1. Mo₄O₁₁Sm₄ (#55): r2SCAN+U electron band mass 17.00 m_0
2. MnSeTe₄Zn₄ (#82): r2SCAN+rVV10 electron band mass 0.64 m_0